AlBN2 [P3m1], (11-20) surface, 4.3 Å film | GGA-PBE (remark: doubtful: it includes the strain energy of another functional's geometry) | surface energy 1.44 J/m²
Ga$_{3}$NO$_{3}$ [P6$_{3}$/m], (0001)-oriented surface, 4.7 Å thin film | HSE06@PBE | calculated band gap 2.13 eV
ZnTa$_{4}$SiC$_{2}$ [P-6m2], neutral interstitial N, 32 atoms per supercell, pure elements as reference | PET-OMat-S (machine-learned potential) | defect formation energy -0.41 eV
Sn3Ge2Si [P3m1], neutral Ge vacancy (next to 1 Ge and 3 Si), 24-atom cell | GGA-PBEsol | mean outward shift of the defect site's first shell of neighbours -0.571 Å | largest shift of a host atom 2.062 Å
MoWSi$_{4}$ [C2/m], (100)-oriented surface, 11.7 Å thin film | GGA-PBEsol | density of states within about 0.2 eV of the Fermi level 0.416 states/eV per atom
NiCoSi$_{2}$ [Pmn2$_{1}$] | DFT-LDA | calculated band gap 0.00 eV
SnAsSe3 [R-3] | rev-vdW-DF2 | energy of formation -0.13 eV per atom
Co$_{6}$WTa [P4/mmm], neutral Co vacancy (next to 8 Co and 4 Ta), biaxially strained by -3.6% in the (001) plane, supercell of 32 atoms, pure-element chemical potentials | GGA-PBEsol | defect formation energy 1.59 eV